rev-vdW-DF2 gives BBr adsorbed on Mo(321) (remark: some starts fell apart, so it may be short-lived) a minimum adsorbate–surface B–Mo distance of 2.20 Å, a minimum adsorbate–surface Br–Mo distance of 2.73 Å and an intra-adsorbate B–Br bond length of 2.09 Å.